Calculated properties

Compound; Symmetry; System; Theory; Result
intermetallic FePt6Pd; I4/mmm, No. 139; -; DFT-PBEsol; "volumetric mass density 18.96 g/cm^3; average nearest-neighbor distance 2.742 Å; unit-cell edge length a 5.488 Å; length of lattice vector c 7.749 Å; average distance from the Pd site to its 12 nearest neighbors 2.743 Å"
Ca3Mo2O7; I4/mmm; on the lattice of Ca3Mn2O7; r²SCAN+rVV10; D(E) averaged from about 0.4 eV below to about 0.4 eV above EF 0.329 states/eV per atom